{"compound": "alpha-quartz SiO2", "space_group": "P3_221, #154", "system": "arsenic-fluorine pair (As_Si–F_O), q = -2", "method": "r2SCAN", "Bader charge of O (one atom 2.4 Å from the defect's centre) [e]": -1.60, "Bader charge of O (one atom 2.5 Å from the defect's centre) [e]": -1.42, "Bader charge of Si (one atom 2.7 Å from the defect's centre) [e]": 2.82, "Bader charge of O (one atom 2.7 Å from the defect's centre) [e]": -1.43, "Bader charge of Si (one atom 3.2 Å from the defect's centre) [e]": 3.19, "Bader charge of O (one atom 3.5 Å from the defect's centre) [e]": -1.62}
{"compound": "GeH2(OH)-GeH3 + F⁻ reaction in water (Ge-Ge cleavage, Ge cluster model)", "system": "3 additional explicit H₂O, etchant at 1 mol L⁻¹, associative reaction path", "method": "ωB97M-V/SMD//B3LYP-D4", "remark": "this method missed its lab check; the change with temperature is unreliable; ωB97M-V's barriers for Ge and SiGe are far above those from measured etch rates", "Gibbs energy barrier at 80 °C (largest rise from the reactants or any minimum reached first) [kJ/mol]": 137.3, "log10 of the Eyring rate per bond in s⁻¹ (80 °C, 1 mol/L of etchant)": -7.4}
{"compound": "bare CoSi2(111), ending in a Si-Co-Si trilayer", "system": "surface Co atom (bonded to 6 Si, and to O and Mo of the adsorbate; 0.5 Å below the adsorbate-free surface's top heavy atom; one of 2 alike) beside intact adsorbed MoO2Cl2, coverage 0.91 per nm²", "method": "r2SCAN+rVV10", "remark": "partly dissociated, with a bond stretched by over 18%", "shortest bond length Co-Si [Å]": 2.32, "longest bond length Co-Si [Å]": 2.40, "bond length Co-O (to the adsorbate) [Å]": 1.98, "bond length Co-Mo (to the adsorbate) [Å]": 2.64}
{"compound": "amorphous ternary oxide containing indium and gallium in a mole ratio of 1 to 1", "system": "Ga atom (bonded to 4 O; 2.88 Å from the defect) at interstitial H (charge +1; as a hydroxyl; nearest metals In at 2.6 Å, In at 2.7 Å, Ga at 2.8 Å, In at 2.8 Å and Ga at 2.9 Å)", "method": "LAK on r2SCAN geometries", "remark": "such values missed their lab check; a learned potential made the glass; the sign means little, as η is near 1", "quadrupole coupling C_Q of ⁷¹Ga [MHz]": 17.4}
{"compound": "wurtzite Al0.75Sc0.25N doped with Si (6.25% of cation sites), charge-compensated by cation vacancies (2.08% of cation sites)", "system": "(0001)-oriented film at -2% biaxial strain, single Al32Sc12Si3N48 special quasirandom structure", "method": "r2SCAN+rVV10", "density [g/cm³]": 3.423, "effective polar phonon frequency (perpendicular to c) [cm-1]": 635, "effective polar phonon frequency (along c) [cm-1]": 540}
{"compound": "an isolated pair of neutral Ne and Sb atoms", "system": "lowest electronic state found, relative to the separate atoms", "method": "scalar-relativistic ωB97M-V", "remark": "not checked against measurements", "interaction energy (0.5 Å apart) [eV]": 1001.1, "interaction energy (0.6 Å apart) [eV]": 569.7, "interaction energy (0.7 Å apart) [eV]": 347.6, "interaction energy (0.8 Å apart) [eV]": 223.3, "interaction energy (0.9 Å apart) [eV]": 143.7, "interaction energy (1 Å apart) [eV]": 90.10}
{"compound": "SiHOH adsorbed on Mo(110)", "method": "RPBE//rev-vdW-DF2", "remark": "the same calculation in rev-vdW-DF2 missed its lab check", "formation energy (against H2O(g), SiH4(g) and H2(g)) [eV]": -2.03}
{"compound": "gas-phase dissociation MoOCl(OtBu)⁻ → MoCl(OtBu) + O⁻", "method": "ωB97M-V//ωB97X-D3(BJ)", "remark": "not checked against measurements", "dissociation energy at 0 K [eV]": 6.76}
{"compound": "O vacancy with two H inside, in amorphous InZnO (cation ratio In:Zn = 5:1)", "system": "averaged across sites", "method": "r2SCAN + transition-state theory", "remark": "a learned potential made the glass; not checked against measurements", "log10 of the lowest-barrier hop's rate per second (charge 0, H moves among the metals, at 100 °C)": 3.6, "log10 of the lowest-barrier hop's rate per second (charge 0, H moves among the metals, at 250 °C)": 6.4, "log10 of the lowest-barrier hop's rate per second (charge 0, H moves among the metals, at 400 °C)": 7.9}
{"compound": "the reaction CHCHCHCHCHO* + O* → CCHCHCHCHO* + OH* on Ni(111)", "method": "RPBE//rev-vdW-DF2", "activation barrier from the separately adsorbed reactants [eV]": 1.36}
{"compound": "otherwise clean Si(001)-2×1", "system": "reaction SiH2Cl* → SiHCl* + H* (decomposition of an adsorbed fragment; the group's H moves to a surface Si atom that is three or more bonds from its site, and its Si atom bonds to a surface Si atom that is two bonds from its site) at the two atoms of one dimer (Ge-SiH2Cl and Ge-Cl), 2.36 nm² cell", "method": "transition-state theory on rev-vdW-DF2//r2SCAN+rVV10", "remark": "r2SCAN+rVV10 missed its lab check on barriers; a lower path may exist; other bonds change too", "log10 of the rate constant of crossing the barrier in s⁻¹ (400 °C)": 1.7, "log10 of the rate constant of crossing the barrier in s⁻¹ (600 °C)": 4.1, "log10 of the rate constant of crossing the barrier in s⁻¹ (800 °C)": 5.7, "log10 of the rate constant of crossing the barrier in s⁻¹ (1000 °C)": 6.7}
{"compound": "surface decomposition of CH3N* to CH3* + N* on the Si termination of Mo3Si(110)", "method": "optB88-vdW//rev-vdW-DF2", "remark": "not checked against measurements", "reaction energy (each species adsorbed separately) [eV]": 0.23}
{"compound": "OH adsorbed on hydroxylated monoclinic HfO2(-111), with 2.3 terminal OH and 2.3 bridging OH per nm²", "system": "molecular adsorption, coverage 0.76 nm⁻²", "method": "r2SCAN+rVV10", "remark": "not checked against measurements", "adsorption energy (negative if bound) [eV]": -1.78}
{"compound": "(Ca, Hf) co-doped layered hexagonal GaN with 25% Ca and 25% Hf on the cation sites, layers held flat", "system": "no applied stress, one SQS realization with cell contents Ga24Ca12Hf12N48", "method": "r2SCAN+rVV10", "volume per cation site [Å³]": 26.21, "c/a ratio": 1.297}
{"compound": "amorphous In-Ga oxide (In:Ga = 1:5)", "system": "O atom (neighbours Ga at 1.89 Å (which has 4 O), Ga at 1.96 Å (5 O), Ga at 2.07 Å (5 O); 2.37 Å from the defect) at an O vacancy (charge +1; the missing O was bonded to 3 Ga; nearest metals Ga at 1.5 Å, Ga at 1.9 Å, Ga at 2.1 Å, Ga at 3.2 Å and Ga at 3.5 Å)", "method": "r2SCAN", "remark": "not checked against measurements; a learned potential made the glass; this form is never the stable one in HSE06", "isotropic ¹⁷O hyperfine coupling [MHz]": -64.7, "principal ¹⁷O hyperfine value (smallest in size) [MHz]": -48.3, "principal ¹⁷O hyperfine value (middle in size) [MHz]": -48.9, "principal ¹⁷O hyperfine value (largest in size) [MHz]": -96.7}
{"compound": "HF-induced Ge-H cleavage in Ge(GeH3)3-H (Ge cluster model, aqueous)", "system": "direct reaction in 1 M etchant without forming an adduct, 3 extra explicit solvent waters", "method": "ωB97M-V/C-PCM//B3LYP-D4", "remark": "this method missed its lab check; ωB97M-V's barriers for Ge and SiGe are far above those from measured etch rates", "Gibbs energy barrier at 25 °C (largest rise from the reactants or any minimum reached first) [kJ/mol]": 172.9, "log10 of the Eyring rate per bond in s⁻¹ (25 °C, 1 mol/L of etchant)": -17.5}
{"compound": "cubic SrTiO3", "space_group": "Pm-3m", "system": "interstitial N", "method": "DD-RSH-CAM", "remark": "a lower state may be missing; this method missed its lab check", "transition level above valence band (+3/+2) [eV]": 1.74, "transition level below conduction band (+3/+2) [eV]": 2.52, "transition level above valence band (0/-1) [eV]": 2.84, "transition level below conduction band (0/-1) [eV]": 1.43}
{"compound": "(001) superlattice composed of the perovskites SrTiO3 and SrZrO3", "system": "repeating sequence of 1 then 1 cation planes, unstressed cell", "method": "LDA", "remark": "not checked against measurements", "energy relative to 0.5 perovskite SrTiO3 + 0.5 perovskite SrZrO3 [meV per formula unit]": 78.4}
{"compound": "amorphous Al2O3 surface with an OH density of 7.2 nm⁻²", "system": "reaction C3H7Cl2Si* + H2 → C3H8Cl2Si + H* at a full inhibitor layer of trichloro(propyl)silane (bound by Si(nPr)Cl3 + H* → SiC3H7Cl2* + HCl; 2.7 per nm²), 1.11 nm² of surface per supercell", "method": "optB88-vdW//r2SCAN+rVV10", "remark": "r2SCAN+rVV10 missed its lab check on layers' densities and losses; one patch of a glass that a learned potential made; other bonds change too; the slab has a lower form", "reaction energy (from the separated reactants to the adsorbed products) [eV]": 1.24, "reaction energy (from the separated reactants to the separated products) [eV]": 2.36, "desorption energy of the gaseous product [eV]": 1.12}
{"compound": "AlN in the flat-layer P6_3/mmc-type hexagonal structure (planarity imposed), 16.7% of cation sites occupied by La", "system": "in-plane cell vectors of the wurtzite phase's (0001) plane scaled by -2% biaxial strain, one special quasi-random Al40La8N48 cell", "method": "r2SCAN+rVV10", "remark": "not checked against measurements", "energy relative to the wurtzite film [meV per formula unit]": 481.0}
{"compound": "Ru(10-15) with adsorbed CH2C(C)C(C)CH2", "method": "rev-vdW-DF2", "shortest bond from adsorbate C to surface Ru [Å]": 2.00, "longest C-C bond length within the adsorbate [Å]": 1.49}
{"compound": "a single Cu adatom at a close-packed step, with Ti in every second site of its edge, of Cu(100)", "method": "transition-state theory on PBEsol", "remark": "the same calculation in r2SCAN+rVV10 missed its lab check on barriers; the added element's arrangement is assumed", "rate per path of descending the step by a hop (25 °C) [s⁻¹]": 0.44, "rate per path of descending the step by a hop (100 °C) [s⁻¹]": 180, "rate per path of descending the step by a hop (250 °C) [s⁻¹]": 170000, "rate per path of descending the step by a hop (400 °C) [s⁻¹]": 7.8e+06}
{"compound": "reaction POBr(g) + e⁻ → PO(g) + Br⁻(g)", "method": "r2SCAN-D4//ωB97X-D3(BJ)", "remark": "not checked against measurements", "thermochemical threshold energy at 0 K [eV]": -0.10}
{"compound": "process CHClI(g) + e⁻ → CHI(g) + Cl⁺(g) + 2e⁻", "method": "r2SCAN-D4//ωB97X-D3(BJ)", "remark": "not checked against measurements; a ground state's spin is unsure", "thermochemical threshold energy at 0 K [eV]": 17.02}